Computed values

compound & space group & case & functional & remark & result \\
\hline
isolated slab with 6 metal-atom layers built from bulk P21/c ZrO$_{2}$ in the (001) orientation & - & per face and per 27 Å² cell: 1 O exchanged, each for 2 Cl & r2SCAN+rVV10 & not checked against measurements & E$_{surf}$ (mean of both faces, relative to the crystal and free HCl and H2O at 0 K) 0.7 J m-2; energy measured from bulk monoclinic (P21/c) and reservoirs of free HCl and H$_{2}$O at 0 K 185.6 meV per cation; reaction energy ΔE$_{r}$ of the pristine film with HCl, releasing H$_{2}$O, per O replaced by 2 Cl (negative if favourable) -1.945 eV; size of the vacuum-level shift from one face to the other 0.00 eV; ionisation energy minus that of the adsorbate-free film (taken from the bulk valence band edge, mean of both sides) 0.78 eV \\
Pca2_1 Hf$_{0.5}$Zr$_{0.5}$O$_{2}$ (011) slab in vacuum (8 cation layers) & - & polar axis along c, alternating Hf and Zr planes, 1 NH$_{2}$⁻ adsorbed on the positive surface and 1 H⁺ on the negative surface per 37 Å² cell & PBEsol on r2SCAN+rVV10 geometries & not checked against measurements; sensitive to the arrangement of H & difference in vacuum energy level, positively poled face minus negatively poled face 0.79 eV \\
amorphous Al$_{2}$O$_{3}$ surface with OH at an areal density of 7.2 nm⁻² & - & C atom (in C2F3O2; bonded to 2 O and C) of reacted CF3COOH (split into C2F3O2 (on Al) and H (on O)), at a coverage of 0.90/nm² & HSE06 ΔSCF on r2SCAN+rVV10 geometries & its lab check passed, but had no case like this; one small patch, and a learned potential made the glass; the surface is metastable, as it has a lower form; other products may be lower; less sure, as electrons probably drifted into a level that the hole pulls down & binding energy E$_{b}$ of the carbon 1s level with respect to the vacuum level of the surface without adsorbates (calibrated to one measured line) 294.90 eV \\
OH/H-terminated Si(100)-(2×1) (one of each per dimer, all OH on the same side of the dimer row) & - & C atom (in CH2O2; bonded to H and 2 O, and to Si of the surface) of reacted HCOOH (inserted into a surface Si-Si bond), at a coverage of 0.85/nm² & PBEsol ΔSCF on r2SCAN+rVV10 geometries & not checked against measurements; other products may be lower & C 1s core-level shift relative to C bonded to H and 2 O in gas-phase HCOOH -4.00 eV \\
otherwise Cl-covered Si(001)-2×1 with rebonded SB steps & - & reaction Br* + H* → HBr(g) (recombinative desorption) at two neighbouring rebonded atoms at a step's foot (Si-Br and Ge-H), 4.73 nm² cell & HSE06-D3(BJ)//r2SCAN+rVV10 with a CCSD(T) cluster correction & r2SCAN+rVV10 missed its lab check on barriers; the saddle may be that of another motion & E$_{act}$ 2.45 eV; barrier for the back reaction of the adsorbed products 0.07 eV \\
F_O in amorphous Ga-Zn oxide (Ga:Zn = 1:2) & - & charge state +1, fluoride ion, bond lengths F–Ga 1.86 Å and F–Zn 2.15 Å & r²SCAN & a learned potential made the glass & wavenumber of the highest harmonic normal mode of the defect in a frozen host 459 cm-1; Bader partial charge on that fluorine -0.79 e \\
anatase TiO2 & - & (001) film at -2% biaxial strain, space group I41/amd, the ideal anatase cell's axes a ≤ b, single domain at 0 K and fixed strain & LDA & the same calculation in r2SCAN+rVV10 missed its lab check & mean static relative permittivity 34.2; total (electronic + ionic) out-of-plane dielectric constant 26.9; ε$_{s}$ along a 37.9; static dielectric tensor component ε$_{bb}$ 37.9; static dielectric constant along c 26.9 \\
single Sn adatom on a free-standing pristine 1T-PtSe$_{2}$ monolayer & - & at its energetically most favourable site & r2SCAN+rVV10 & - & out-of-plane distance from the center plane of the sheet 0.83 Å; net Bader charge of Sn 1.30 e; Hirshfeld spin moment of Sn 0.00 μB; total magnetisation 0 μB; closest Sn–Pt distance 2.47 Å; closest Sn–Se distance 2.54 Å \\
amorphous indium gallium zinc oxide with an atomic ratio of In:Ga:Zn = 1:3:2 & - & O atom (bonded to 2 Ga and 1 Zn; 3.54 Å from the defect) at interstitial H (charge +1; as a hydroxyl; nearest metals Ga at 2.5 Å, Zn at 2.6 Å, Zn at 2.6 Å, Zn at 2.7 Å and Zn at 2.7 Å) & LAK on r2SCAN geometries & such values missed their lab check; a learned potential made the glass & C_Q (e²qQ/h) of ¹⁷O 4.60 MHz \\
electron-impact dissociative attachment of FeBr$_{2}$(CO)$_{2}$ gas forming FeBr(CO)$_{2}$ and Br⁻ & - & - & r2SCAN-D4//ωB97X-D3(BJ) & not checked against measurements; a ground state's spin is unsure & thermochemical reaction threshold ΔE(0 K) -0.76 eV \\
SiH$_{2}$SiH$_{2}$ on CsCl-type RuSi(110) terminated by both Ru and Si & - & - & r2SCAN+rVV10//rev-vdW-DF2 & the same calculation in rev-vdW-DF2 missed its lab check; a bond is so stretched that an adsorbate may be little more than its pieces & ΔE$_{f}$ [SiH$_{4}$(g)/H$_{2}$(g) reference] -1.98 eV \\
wurtzite GaN co-doped with Mg (25% of cation sites) and Nb (12.5% of cation sites) & - & relaxed lattice parameters and positions (zero stress), one Ga$_{30}$Mg$_{12}$Nb$_{6}$N$_{48}$ SQS, no configurational averaging & LDA & the same calculation in HSE06 missed its lab check & computed electronic band gap (counting any defect levels) 1.2 eV \\
monoclinic Hf$_{0.5}$Zr$_{0.5}$O$_{2}$ of space group P21/c doped with Gd at a 6.25% cation-site fraction and F at a 3.12% anion-site fraction & - & relaxed lattice parameters and positions (zero stress), one Hf$_{15}$Zr$_{15}$Gd$_{2}$O$_{62}$F$_{2}$ SQS, no configurational averaging & r²SCAN & - & average low-frequency dielectric constant at constant strain 18.7; lowest principal static κ at fixed strain 15.7; middle principal static relative permittivity at fixed strain 19.3; highest principal component of the static clamped-strain permittivity 21.0 \\
F on O's site in amorphous Ga-Zn oxide (Ga:Zn = 1:5) & - & at an O site originally bonded to Ga at 1.82 Å, Ga at 1.84 Å, Zn at 1.98 Å & r²SCAN & a learned potential made the glass; not checked against measurements; one site in one model; the ion has left its site, so it's more like an interstitial near a neutral vacancy & (+1/−1) CTL below the CBM -0.42 eV \\
amorphous indium gallium zinc oxide with an atomic ratio of In:Ga:Zn = 3:1:1 & - & O atom (bonded to 3 In and 1 Ga; 3.80 Å from the defect) at interstitial H (charge +1; as a hydroxyl; nearest metals In at 2.6 Å, Zn at 2.7 Å, In at 2.7 Å, Ga at 2.7 Å and In at 2.8 Å) & LAK on r2SCAN geometries & such values missed their lab check; a learned potential made the glass & C_Q (e²qQ/h) of ¹⁷O 2.68 MHz \\
Si$_{2}$H$_{6}$/fluorinated w-ZnO(10$\bar{1}$0) (11.9 F nm⁻²) & - & adsorbed without dissociation, 0.75/nm² & r2SCAN+rVV10 & the surface is metastable, as it has a lower form; at best metastable, as a reacted form is lower in r2SCAN+rVV10 & surface deformation energy 0.12 eV; adsorbate contribution to the deformation energy 0.03 eV; interaction energy between the deformed adsorbate and the deformed surface -0.69 eV; dispersion component of the adsorption energy from the nonlocal correlation functional -0.30 eV \\
pristine W(110) & - & MoO2Cl2 adsorbed on a full inhibitor layer of butylphosphonic acid (bound by BuPO3H2 → PC4H10O3* + ½ H2; 5.4 per nm²), 1.48 nm² of surface per supercell & transition-state theory on optB88-vdW//r2SCAN+rVV10 & not checked against measurements; the adsorbed precursor is ionized, so this holds only at about one per cell; with estimated vibrations & molecular desorption activation energy from the local Arrhenius slope at 400 °C 0.98 eV; log10 of the molecular desorption rate constant in s⁻¹ at 250 °C 6.9; log10 of the molecular desorption rate constant in s⁻¹ at 400 °C 9.1; log10 of the molecular desorption rate constant in s⁻¹ at 550 °C 10.4 \\
gas-phase reaction InMe2(dmp) + H2O → InMe(OH)(dmp) + CH4 & - & dmp: 3-dimethylaminopropyl & transition-state theory on r2SCAN-D4//PBE0-D3(BJ) & not checked against measurements; the barrier from the reactants' complex may be much higher & log10 of the pseudo-first-order rate coefficient (s⁻¹) at 200 °C under 100 Pa of the co-reactant -2.8; log10 of the pseudo-first-order rate coefficient (s⁻¹) at 300 °C under 100 Pa of the co-reactant -1.9; log10 of the pseudo-first-order rate coefficient (s⁻¹) at 400 °C under 100 Pa of the co-reactant -1.3 \\
the gas-phase reaction B(NMe2)2 → B(NMe2) + NMe2 & - & - & a collision-limit estimate on PBE0-D3(BJ) & not checked against measurements & log10 k$_{∞}$ (s⁻¹), upper bound, 200 °C -18.4; log10 k$_{∞}$ (s⁻¹), upper bound, 300 °C -11.9; log10 k$_{∞}$ (s⁻¹), upper bound, 400 °C -7.3 \\
the gas-phase dissociation IrOCl4⁻ → IrOCl3 + Cl⁻ & - & - & ωB97M-V//ωB97X-D3(BJ) & not checked against measurements & fragmentation energy at 0 K 2.50 eV \\
a 4-atom Pd cluster on Cu(111) & - & unreacted with the surface & RPBE & the same calculation in r2SCAN+rVV10 missed its lab check; a larger cell may hold a lower, longer shape & energy of the heaped or upright form less the flat-lying form 1.10 eV \\
wurtzite Al0.67Sc0.33N with Zn on 2.08% of the cation sites and Ti on 2.08% of the cation sites & - & stress-free, one quasi-random Al30Sc16TiZnN48 cell & LDA & the same calculation in r2SCAN+rVV10 missed its lab check & ε$_{∞}$,⊥ 5.50; ε$_{∞}$ parallel to c 5.86 \\
α-GeSe & Pnma & Co on Ge's site & r2SCAN+rVV10 & this charge state isn't settled & closest cobalt–selenium distance, charge state 0 2.40 Å; distance of the Co atom from the lattice site, charge 0 0.67 Å \\
gaseous InCl(OH)2 & - & name: chlorodihydroxoindium & B2GP-PLYP-D3(BJ)//ωB97X-D3(BJ) & not checked against measurements & IP_vert 11.48 eV; adiabatic IE 10.47 eV; electron affinity (vertical) 0.70 eV; adiabatic electron affinity E$_{ea}$ 1.71 eV; first VDE of the corresponding monoanion 2.89 eV \\